With PBEsol on HSE06 geometries, we obtain for an O–Ti defect pair (ON–TiAl) in wurtzite aluminium nitride [P6_3mc] (charge 0, spin 1, about Cs symmetry, nucleus: Al with 4 N at 1.85 to 1.92 Å, 2.98 Å from the atom with the most spin, mean of 2 alike) an aluminum-27 nuclear quadrupole coupling eQV_zz/h of 1.63 MHz and a spin density integrated over the atom's Voronoi cell of 0.020 electrons.
Calculations on a N–vacancy defect pair (NO–VO) in theta-aluminum(III) oxide [C2/m] (charge 0, spin 1/2, on the O site with 3 Al at a mean 1.83 Å and the O site with 4 Al at a mean 1.93 Å, about Cs symmetry, nucleus: Al with 3 O at 1.75 to 1.78 Å, with the most spin) with HSE06 (remark: this charge is never the stable one) yield an aluminum-27 nuclear quadrupole coupling eQV_zz/h of 6.97 MHz, a nuclear quadrupole coupling asymmetry η of 0.68, a spin density integrated over the atom's Voronoi cell of 0.479 electrons, a site-projected net spin of s character (PAW sphere) of 0.065 electrons, a l = 1 component of the spin population in the atom's PAW sphere of 0.079 electrons and an integrated d spin density inside the atomic PAW sphere of 0.011 electrons.